Simulation summary

mTASK run on AgW6 (R-3), (10-10) face, 6.9 Å thick film finished: density of states within about 0.2 eV of the Fermi level = 0.654 states/eV per atom
HSE06 run on SnGaAu4Sb2 (I4/mmm), (1 0 0) face, 8.4 Å thick film finished: work function = 4.44 eV
r²SCAN+rVV10 run on Zn3NiY (P21/m), (1 0 0) face, 12.1 Å thick film finished: work function = 3.54 eV
r2SCAN run on Pt6FeCr (P4/mmm) finished: net moment = 1.01 μB/atom